| formula | space group | system | theory | normal displacement across the fault (positive for expansion) [angstrom] | electron potential-energy step across the fault, towards the cation face [eV] |
|---|---|---|---|---|---|
| InP | F-43m | twin lamella three spacings thick on (111), both faces together | r2SCAN | 0.016 | 0.030 |